Simulation summary

When Au₅Mn (space group P6̄2m) is calculated with r²SCAN, the log-log slope of magnetic moment versus volume is 0.22 and the B is 140 GPa.

When FMn₃O₅ (space group P1̄) is calculated with r2SCAN+U, the log-log slope of magnetic moment versus volume is 0.44 and the B is 202 GPa.

When CrSe₄Sn (space group C2/m) is calculated with r2SCAN+rVV10, the log-log slope of magnetic moment versus volume is 0.45 and the B is 37.3 GPa.

When CuS₄SnV (space group Imma) is calculated with r²SCAN, the log-log slope of magnetic moment versus volume is 0.32 and the B is 85.6 GPa.

We ran r²SCAN on Sc2FeRh5B2 (space group P4/mbm) and found that its log-log slope of magnetic moment versus volume is 0.41 and its B is 213 GPa.

When AuMn₄Ti₅ (space group P4/mmm) is calculated with r²SCAN, the log-log slope of magnetic moment versus volume is 7.64 and the B is 92.8 GPa.

When Fe₅Ge₃ (space group Cmcm) is calculated with r²SCAN, the log-log slope of magnetic moment versus volume is 0.94 and the B is 140 GPa.

We ran r²SCAN on LaPRu₂ (space group Cmcm) and found that its log-log slope of magnetic moment versus volume is 6.32 and its B is 149 GPa.